Calculated properties

| formula | symmetry | system | method | result |
|---|---|---|---|---|
| HfPtCu | P4/nmm | - | r²SCAN | volume per atom 16.6 Å³/atom |
| CaNi2Pt3 | P6/mmm, #191 | - | r²SCAN | crystal density 12.54 g/cm^3; cohesive energy of the solid 5.24 eV/atom; density of states at the Fermi level 0.581 per eV per atom |
| Li8Sb2S7 | P2 | - | HSE | calculated VBM–CBM gap 2.86 eV |
| sodium manganese orthosilicate | Pc, #7 | element: Na | r2SCAN+U | calculated Eg of the Na-free host 1.13 eV |
| Cs2SrI2Cl2 | I4/mmm | - | r2SCAN+rVV10 | crystal density 3.73 g/cm^3; signed distance to the hull of all other phases (positive above) 22 meV/atom; cohesive energy of the solid 3.55 eV/atom |
| AlMnSi | F222, #22 | - | GGA-PBE | calculated VBM–CBM gap 0.71 eV |
| CuPN2 | I-42d | - | r2SCANh | calculated VBM–CBM gap 3.00 eV |
| RbTe2V2 | P4/mmm, #123 | - | r2SCAN+rVV10 | formation energy -0.60 eV/atom |